Task: estimate the r2SCAN result for Zr3CoNiPdAl3 in P-6.
Answer: magnitude of the Al quadrupole coupling constant 3.33 MHz and position of the highest-frequency peak in the aluminum NQR spectrum 0.951 MHz

Task: estimate the r²SCAN+rVV10 result for Sr2GeTe2S2 in P2_1/m.
Answer: magnitude of the S quadrupole coupling constant 21.2 MHz and position of the highest-frequency peak in the sulfur NQR spectrum 10.6 MHz

Q: What does r2SCAN give for CaLaMg14 in P-6m2?
A: The magnitude of the La quadrupole coupling constant is 19.1 MHz and the position of the highest-frequency peak in the lanthanum NQR spectrum is 4.09 MHz.

Q: What does r2SCAN give for Zr2OsPtBi2 in I-42d?
A: The magnitude of the Bi quadrupole coupling constant is 160 MHz and the position of the highest-frequency peak in the bismuth NQR spectrum is 25.2 MHz.

Task: estimate the r2SCAN result for Hf3PtAl3Si2 in P-62m.
Answer: magnitude of the Al quadrupole coupling constant 5.12 MHz, position of the highest-frequency peak in the aluminum NQR spectrum 1.52 MHz, electric field gradient V_zz at Si -2.02 ×10²¹ V/m² and Si-site field-gradient asymmetry parameter 0.00

Task: estimate the r2SCAN result for ScNi5Sb in P4/mmm.
Answer: magnitude of the Sb quadrupole coupling constant 26.3 MHz and position of the highest-frequency peak in the antimony NQR spectrum 7.88 MHz

Task: estimate the r2SCAN result for Na2In2ZrS6 in C2/m.
Answer: magnitude of the In quadrupole coupling constant 65.8 MHz, position of the highest-frequency peak in the indium NQR spectrum 10.9 MHz, electric field gradient V_zz at Zr -1.80 ×10²¹ V/m², Zr-site field-gradient asymmetry parameter 0.26, magnitude of the Zr quadrupole coupling constant 7.67 MHz and position of the highest-frequency peak in the zirconium NQR spectrum 2.27 MHz

Q: What does r2SCAN give for BaPtIn in P2_13?
A: The magnitude of the In quadrupole coupling constant is 389 MHz and the position of the highest-frequency peak in the indium NQR spectrum is 64.8 MHz.